{"formula": "Sr4PdPb", "sg": "Pmn2_1, no. 31", "case": "(100)-oriented surface, 5.3 Å thin film", "xc": "GGA-PBE", "mean distance to the nearest neighbour [Å]": 3.081, "distance between the film's outermost nuclei [Å]": 3.073, "shortest distance between two atoms [Å]": 2.943}
{"formula": "zinc-blende InSb", "sg": "F-43m", "case": "(110) surface, 7.0 Å film", "xc": "r²SCAN", "mean distance to the nearest neighbour [Å]": 2.833, "distance between the film's outermost nuclei [Å]": 5.173, "shortest distance between two atoms [Å]": 2.820}
{"formula": "delta-TiN", "case": "(001)-oriented surface, 10.6 Å thin film", "xc": "GGA-PBE", "mean distance to the nearest neighbour [Å]": 2.082, "distance between the film's outermost nuclei [Å]": 8.637, "shortest distance between two atoms [Å]": 2.014}
{"formula": "TaW", "case": "slab cut parallel to the (100) plane, about 8 Å thick, with niobium in place of the outermost tantalum", "xc": "GGA-PBEsol", "mean distance to the nearest neighbour [Å]": 2.670, "height between the outermost atoms [Å]": 6.298, "distance from a replaced site to the nearest atom of the rest of the film [Å]": 2.718}
{"formula": "AlSb", "case": "slab cut parallel to the (110) plane, about 9 Å thick, with nitrogen in place of the outermost antimony", "xc": "r²SCAN", "mean distance to the nearest neighbour [Å]": 2.153, "height between the outermost atoms [Å]": 4.717, "distance from a replaced site to the nearest atom of the rest of the film [Å]": 1.834}
{"formula": "α-SnO", "case": "2D form, 2-layer", "xc": "PBE+D3(BJ)", "mean distance to the nearest neighbour [Å]": 2.238, "height between the outermost atoms [Å]": 7.154, "mean spacing of the layers [Å]": 4.806}
{"formula": "CoCuSn2", "sg": "P-3m1, no. 164", "case": "(11-20)-oriented surface, 4.0 Å thin film", "xc": "GGA-PBEsol", "mean distance to the nearest neighbour [Å]": 2.492, "distance between the film's outermost nuclei [Å]": 2.820, "shortest distance between two atoms [Å]": 2.480}
{"formula": "Cd2SSe", "sg": "Pmn2_1, no. 31", "case": "(100)-oriented surface, 8.3 Å thin film", "xc": "DFT-LDA", "mean distance to the nearest neighbour [Å]": 2.479, "distance between the film's outermost nuclei [Å]": 6.846, "shortest distance between two atoms [Å]": 2.425}
{"formula": "Co2NiCu2", "sg": "Immm, no. 71", "case": "(001)-oriented surface, 18.6 Å thin film", "xc": "GGA-PBEsol", "mean distance to the nearest neighbour [Å]": 2.427, "distance between the film's outermost nuclei [Å]": 17.21, "shortest distance between two atoms [Å]": 2.389}
{"formula": "beta-AuSe", "sg": "C2/m", "case": "(010) surface, 3.8 Å film", "xc": "GGA-PBEsol", "mean distance to the nearest neighbour [Å]": 2.420, "distance between the film's outermost nuclei [Å]": 2.920, "shortest distance between two atoms [Å]": 2.406}
{"formula": "cubic GeTe", "sg": "Fm-3m", "case": "(100) surface, 18.0 Å film", "xc": "GGA-PBEsol", "remark": "doubtful: the cells may differ in a second way, such as a distortion that only some of them made, so their differences needn't come from the stated change", "mean distance to the nearest neighbour [Å]": 2.790, "distance between the film's outermost nuclei [Å]": 14.86, "shortest distance between two atoms [Å]": 2.748}
{"formula": "InGaSe2", "sg": "P-3m1, no. 164", "case": "2D form, 2-layer", "xc": "PBE+D3(BJ)", "mean distance to the nearest neighbour [Å]": 2.572, "height between the outermost atoms [Å]": 13.34, "mean spacing of the layers [Å]": 8.214}
{"formula": "CoFe", "sg": "Cmmm", "case": "(100) surface, 7.1 Å film", "xc": "GGA-PBE", "mean distance to the nearest neighbour [Å]": 2.399, "distance between the film's outermost nuclei [Å]": 5.575, "shortest distance between two atoms [Å]": 2.375}
{"formula": "ZnCl2", "sg": "P42/nmc", "case": "sheet, 5 layers", "xc": "PBE+D3(BJ)", "mean distance to the nearest neighbour [Å]": 2.287, "height between the outermost atoms [Å]": 24.31, "mean spacing of the layers [Å]": 5.388}
{"formula": "NaTl-type LiAl", "case": "(110)-oriented surface, 20.2 Å thin film", "xc": "GGA-PBE", "mean distance to the nearest neighbour [Å]": 2.733, "distance between the film's outermost nuclei [Å]": 18.37, "shortest distance between two atoms [Å]": 2.665}
{"formula": "AlN", "sg": "F-43m", "case": "(110) surface, 18.5 Å film", "xc": "DFT-LDA", "mean distance to the nearest neighbour [Å]": 1.856, "distance between the film's outermost nuclei [Å]": 16.85, "shortest distance between two atoms [Å]": 1.772}